compound; symmetry; functional; result
Y3ScO6; Pm; r2SCAN meta-GGA; volume 13.1 Å³ per atom
K3Na2Sr3Nb4Mo4O24; P4/mmm; PBEsol+DMFT at 600 K; magnetic ions' share of the states at the poorer edge of the gap by DMFT, taken as 0 if there is no gap or a wide band sets it 0.00 %
Y3FeNi; C2/m; r2SCAN meta-GGA; formation energy -0.05 eV per atom
La2NiO5; C2/m; r²SCAN+U; formation energy -2.64 eV per atom